{"compound": "orthorhombic InGa3PNSb2", "space_group": "Pmm2, #25", "method": "GGA-PBEsol", "enthalpy of formation [eV per atom]": 0.04}
{"compound": "Ag2HgSiS4", "space_group": "Pmn21", "system": "-3% biaxial strain in the (001) plane", "method": "GGA-PBEsol", "median of the energy distribution of optical transitions [eV]": 4.723, "strain energy [meV atom⁻¹]": 10.89, "average in-plane stress (σ_xx + σ_yy)/2 (tensile > 0) [GPa]": -2.457}
{"compound": "orthorhombic NiCu5", "space_group": "Cmmm, #65", "system": "at 5 GPa", "method": "DFT-LDA", "D(E) averaged from about 0.2 eV below to about 0.2 eV above E_F [states/eV per atom]": 0.366}
{"compound": "rhombohedral Hg7S5SeTe", "space_group": "R3m, #160", "method": "PET-OMat-S (machine-learned potential)", "second-order elastic constant C44 [GPa]": 12.73, "ν_VRH": 0.351, "polycrystalline longitudinal sound velocity [km s⁻¹]": 2.947, "transverse sound velocity v_t of the polycrystalline aggregate [km s⁻¹]": 1.411, "θ_D from elastic constants [K]": 154.0}
{"compound": "Fe2InSe2", "space_group": "I4/mmm", "method": "WC", "D(E) averaged from about 0.2 eV below to about 0.2 eV above E_F [states/eV per atom]": 0.618, "spin polarization near E_F [%]": 14.33, "maximum atom-resolved spin moment [μB]": 2.484, "magnetocrystalline anisotropy energy (MAE, easy axis positive) [meV atom⁻¹]": 0.113, "magnetocrystalline anisotropy constant K (K > 0 for an easy axis) [MJ/m³]": 0.955, "orbital contribution to the magnetic moment of the most magnetic element [μB]": 0.091}
{"compound": "tetragonal MnFeCoNi", "space_group": "I-4m2, #119", "method": "DFT-LDA", "computed band-gap energy [eV]": 0.00}
{"compound": "rhombohedral PtCoSi4", "space_group": "R-3m, #166", "method": "AM05", "D(E) averaged from about 0.4 eV below to about 0.4 eV above E_F [states/eV per atom]": 0.225}
{"compound": "VNi", "space_group": "P4/mmm", "system": "+1% uniaxial strain along [001]", "method": "DFT-LDA", "D(E) averaged from about 0.2 eV below to about 0.2 eV above E_F [states/eV per atom]": 0.916, "mean Fermi velocity ⟨v_F⟩ [10⁵ m/s]": 3.661}
{"compound": "rhombohedral In5N2As2Sb", "space_group": "R3m, #160", "system": "-1% uniaxial strain along [0001]", "method": "r2SCAN meta-GGA", "average transverse strain [%]": 0.284}
{"compound": "hexagonal HfCuPb", "space_group": "P63/mmc, #194", "method": "PET-OMat-S (machine-learned potential)", "second-order elastic constant C44 [GPa]": 54.24, "ν_VRH": 0.337, "polycrystalline longitudinal sound velocity [km s⁻¹]": 3.428, "transverse sound velocity v_t of the polycrystalline aggregate [km s⁻¹]": 1.699, "θ_D from elastic constants [K]": 210.9}
{"compound": "orthorhombic Ti3Ga4", "space_group": "Immm, #71", "system": "+2% uniaxial strain along [100]", "method": "GGA-PBEsol", "D(E) averaged from about 0.2 eV below to about 0.2 eV above E_F [states/eV per atom]": 0.524, "strain energy [meV atom⁻¹]": 1.999, "axial stress under uniaxial loading (tensile positive) [GPa]": 2.426}
{"compound": "La3RuSn", "space_group": "Pm-3m", "system": "at 4 GPa", "method": "SCAN", "computed band-gap energy [eV]": 0.00}